DFT results

According to PW6B95-D3(BJ)//ωB97X-D3(BJ), an intermediate of the gas-phase ligand exchange InCp + AlH3 → InH + AlH2Cp (singlet state, old and new bonds both present) (remark: not checked against measurements) has an enthalpy at 298 K relative to the separated reactants of -54.7 kJ/mol.

According to r2SCAN-D4//ωB97X-D3(BJ), the post-reaction complex of the silylation Hf(CH3O)4 + SiH4 → Hf(CH3O)3(SiH3) + CH3OH in the gas phase (spin multiplicity 1) (remark: not checked against measurements) has an enthalpy at 298 K relative to the separated reactants of 100.7 kJ/mol.

At the r2SCAN-D4//ωB97X-D3(BJ) level, the reactant complex of the gas-phase abstraction Al(CH3CH(CH3)O)(CH3)2 + OH → Al(CH3CH(CH2)O)(CH3)2 + H2O (calculated as a doublet) (remark: not checked against measurements) shows an enthalpy at 298 K relative to the separated reactants of -232.0 kJ/mol.

At the r2SCAN-D4//ωB97X-D3(BJ) level, the reactant complex of the gas-phase abstraction WCl5 + CH3 → WCl4 + CH3Cl (triplet) (remark: not checked against measurements; strong spin-orbit coupling is left out) shows an enthalpy at 298 K relative to the separated reactants of -16.4 kJ/mol.

According to PW6B95-D3(BJ)//ωB97X-D3(BJ), the entrance-channel complex of the gas-phase Mo(CO)5 + SiH2Cl2 → MoH(SiHCl2)(CO)5 oxidative addition (spin multiplicity 1) (remark: not checked against measurements) has an enthalpy at 298 K relative to the separated reactants of -61.6 kJ/mol.

At the PBE0-D3(BJ)//ωB97X-D3(BJ) level, the reactant complex of the gas-phase reaction HF + Si(NH2)(OSiH3)3 → NH3 + SiF(OSiH3)3 (singlet; second reactant: a molecular model of an amino group on oxide; surface modeled: silicon oxynitride) (remark: not checked against measurements) shows an enthalpy at 298 K relative to the separated reactants of -43.9 kJ/mol.

According to r2SCAN-D4//ωB97X-D3(BJ), the product complex for the gas-phase ligand-exchange reaction SiF4 + Al(CH3)3 → SiF3CH3 + Al(CH3)2F (spin multiplicity 1) (remark: not checked against measurements) has an enthalpy at 298 K relative to the separated reactants of -117.5 kJ/mol.

According to ωB97M-V//ωB97X-D3(BJ), the reactant complex of the gas-phase silylation Cu(iPr-amd) + Si2H6 → Cu(SiH3) + SiH3N(C(CH3)(NCH(CH3)2))(CH(CH3)2) (singlet; iPr-amd: N,N'-diisopropylacetamidinate) (remark: not checked against measurements) has an enthalpy at 298 K relative to the separated reactants of -98.5 kJ/mol.